2H-AlN, Ca substitutional on Al paired with a Zr substitutional on Al (Ca_Al–Zr_Al), charge +1, spin 1/2, about C1 symmetry, nucleus: N with 4 Al at 1.85 to 1.90 Å, 2.76 Å from the atom with the most spin
functional: HSE06
isotropic ¹⁴N hyperfine coupling a: 4.40 MHz
axial ¹⁴N hyperfine coupling b (A∥ = a + 2b): 3.82 MHz
quadrupole coupling eQVzz/h of ¹⁴N: -0.07 MHz
net spin on the atom (in its Voronoi cell): 0.066 electrons
net s spin on the atom (in its PAW sphere): 0.003 electrons
net p spin on the atom (in its PAW sphere): 0.050 electrons

wurtzite GaN, In substitutional on Ga paired with a Ga monovacancy (In_Ga–V_Ga), charge -2, spin 1/2, about Cs symmetry, nucleus: N with 4 Ga at 1.94 to 1.97 Å, 2.96 Å from the atom with the most spin, mean of 2 alike
functional: PBEsol on HSE06 geometries
isotropic ¹⁴N hyperfine coupling a: 3.60 MHz
axial ¹⁴N hyperfine coupling b (A∥ = a + 2b): 2.05 MHz
quadrupole coupling eQVzz/h of ¹⁴N: 0.18 MHz
net spin on the atom (in its Voronoi cell): 0.038 electrons